Simulation summary

| Crystal | Case | observed | Theory | Remark | Result |
|---|---|---|---|---|---|
| MoP (10-10) on top of Rb2PbCl6 (100) | - | - | r2SCAN+rVV10 with HSE06 band edges | this method failed a lab check: a barrier's change between two metals on one substrate | Schottky barrier to the conduction band 0.41 eV; Schottky barrier to the valence band 1.86 eV |
| a-Al0.6Er0.4O1.5/GaN | - | - | r2SCAN with hybrid band edges | a learned potential made the glass; this method failed a lab check: barrier for electrons; 4f levels left out | conduction band offset (insulator relative to the semiconductor) 1.861 eV |
| sulfur replacing silicon at the interface between TiN(001) and Si(001) | impurity sheet density 1.35×10¹⁴ cm⁻² | - | HSE06 | a lone dopant may differ; an idealized interface; the same calculation in r2SCAN failed its lab check | electron SBH 0.71 eV; φB,p 0.44 eV |
| amorphous Sn0.6Al0.4O1.8 on 4H-SiC | - | - | r2SCAN with hybrid band edges | a learned potential made the glass; this method failed a lab check: barrier for electrons | conduction band offset (insulator relative to the semiconductor) -1.695 eV |
| Nb5N6 (10-10) on top of Si (100) | - | - | r2SCAN+rVV10 with HSE06 band edges | this method failed a lab check: a barrier's change between two metals on one substrate | Schottky barrier to the conduction band 0.47 eV; Schottky barrier to the valence band 0.65 eV |
| NiAl/GaP (001) interface | - | - | r2SCAN with HSE06 band edges | this method failed a lab check: a barrier's change between two contacts on one III–V crystal; this method failed a lab check: a barrier's change between two nitrides or other such compounds on Si or Ge | Schottky barrier to the conduction band 1.16 eV; Schottky barrier to the valence band 1.07 eV |
| Im-3m Fe(111) on Fd-3m Si(111) | - | Fe on Si: Schottky barrier for electrons 0.63 eV (single crystal, (111) face, zero-bias barrier, vacuum-cleaved surface, J/V and photoelectric) | r2SCAN+rVV10 with HSE06 band edges | this method failed a lab check: a barrier's change between two metals on one substrate | Schottky barrier to the conduction band 0.23 eV; Schottky barrier to the valence band 0.89 eV |
| MoAl5 on CdTe(001) | - | - | r2SCAN with HSE06 band edges | this method failed its lab check | Schottky barrier to the conduction band 0.12 eV; Schottky barrier to the valence band 1.12 eV |
| BaF2 (111) (fluorite type) covered by Pd (001) | - | - | r2SCAN+rVV10 with HSE06 band edges | - | Schottky barrier to the conduction band 4.07 eV |
| single-layer GaS/TaSe2 | - | - | r2SCAN+rVV10 with HSE06 band edges | this method failed a lab check: a barrier's change between two contacts, against spectra | Schottky barrier to the conduction band 1.898 eV; Schottky barrier to the valence band 1.376 eV |
| NiSi(100)/Si(111) interface with B substituted for Si | impurity sheet density 1.3×10¹⁴ cm⁻² | - | HSE06 | a nearly equal site gives another shift; an idealized interface; the same calculation in r2SCAN failed its lab check | electron SBH 0.54 eV; φB,p 0.61 eV |
| RuO2 on AlGaN2(0001) | - | - | r2SCAN with HSE06 band edges | this method failed its lab check | Schottky barrier to the conduction band 2.00 eV; Schottky barrier to the valence band 2.18 eV |